Measurements on unstrained Ag (Fm-3m) find a band gap of 0 eV (a metal, no gap). face-centered cubic silver (-0.75% isotropic strain within the (110) plane) was studied in WC, where its calculated bandgap energy equals 0.00 eV.
C₄H₅NO₄Se (space group P1̄) (uniaxially strained by +2.4% along [010]) was studied in rVV10, where its lattice constant a equals 6.447 angstrom, its lattice constant b equals 7.651 angstrom, its unit-cell parameter c equals 7.587 angstrom, its density equals 2.210 g/cm^3, its average nearest-neighbor distance equals 1.253 angstrom and its minimum first-shell distance around O equals 1.248 angstrom.
Within vdW-DF-C09, TaPCl (space group Cm) (-1% isotropic strain within the (001) plane) is found to have a volume of 18.5 Å^3/atom.
Ti2TaCu6 (space group P6/mmm) was studied in PBEsol, where its calculated bandgap energy equals 0.00 eV.